DFT results

We ran r2SCAN+D3(BJ) on a neutral vacancy on the Y sublattice (V$_\text{Y}$) (next to 1 Ge and 6 Pd) in Y$_4$Pd$_3$Ge in Pmm2, orthorhombic (32 atoms per supercell, pure elements as reference) and found that its defect formation energy is 3.15 eV.